DFT results

Mo/o-Hf0.5Zr0.5O2/Mo stack in short circuit ((001)-oriented Pca2_1 film, (110)-oriented metal), 8 cation planes thick, ordered alloy, bcc Mo strained to fit the film, abrupt single-domain model, polarization counted from cubic fluorite, with Ti in place of all the outermost cations at its top interface, polarized toward the top interface by LDA on r2SCAN+rVV10 geometries (remark: the same calculation in HSE06 missed its lab check) → electron SBH at the interface on the head side of the polarization vector 1.86 eV